| formula | system | functional | result |
|---|---|---|---|
| TS2 of the aqueous Si(NH2)(OH)2-N(SiH3)2 + H2O reaction assisted by NH3 (Si–N cleavage, cluster model of SiN_x) | 3 further explicit waters, etchant at 1 mol/L, associative path; at this point: H transfer | B3LYP-D4/C-PCM | distance between the central Si and the leaving N 1.766 Å; imaginary frequency magnitude 808 cm-1 |
| the fourth transition state in the aqueous cleavage of the Si-N bond of SiF3-N(CH3)2 (a cluster model of SiCN) by water | 3 further explicit waters, in pure water, associative path; at this point: Si-N breaks and 2 H transfers | B3LYP-D4/C-PCM | distance between the central Si and the leaving N 3.153 Å; imaginary frequency magnitude 155 cm-1 |
| the second transition state in the aqueous cleavage of the Si-N bond of Si(NH2)2(OH)-NHSiH3 (a cluster model of silicon nitride) by HF | no further explicit waters, etchant at 1 mol/L, associative path; at this point: H transfer | B3LYP-D4/C-PCM | distance between the central Si and the leaving N 1.974 Å; imaginary frequency magnitude 1515 cm-1 |
| third transition state for cleavage of the Si–N bond in the SiCN cluster model SiF3-N(CH3)SiH3 by HF2⁻ in aqueous solution | 3 further explicit waters, etchant at 1 mol/L, associative path; at this point: Si-O forms | B3LYP-D4/C-PCM | distance between the central Si and the leaving N 1.932 Å; imaginary frequency magnitude 84 cm-1; d(Si–O) of the forming bond 3.105 Å; bond angle between the attacking and departing groups 85 deg |
| transition state 2 of the aqueous SiF3-N(SiH3)2 + HF reaction (Si-N cleavage, silicon nitride cluster model) | no further explicit waters, etchant at 1 mol/L, associative path; at this point: Si-N breaks | B3LYP-D4/C-PCM | distance between the central Si and the leaving N 2.761 Å; imaginary frequency magnitude 81 cm-1 |
| transition state of the first step of aqueous silicon–nitrogen bond cleavage by H2PO4⁻ in the silicon nitride model compound Si(NHSiH3)(NH2)2–NH2 | 3 further explicit waters, etchant at 1 mol/L, associative path; at this point: Si-O forms | B3LYP-D4/C-PCM | distance between the central Si and the leaving N 1.859 Å; imaginary frequency magnitude 92 cm-1; d(Si–O) of the forming bond 2.387 Å; bond angle between the attacking and departing groups 81 deg |
| the second intermediate in the aqueous cleavage of the Si-N bond of Si(CH3)(NH2)2-NHSiH3 (a cluster model of SiCN) by H3PO4 with H3O⁺ | 3 further explicit waters, etchant at 1 mol/L, its parts already together, associative path; at this point: adduct | B3LYP-D4/C-PCM | distance between the central Si and the leaving N 1.983 Å; interatomic distance between Si and O in the new bond 1.660 Å; angle between the newly bound group and the leaving group at the reaction center 85 deg |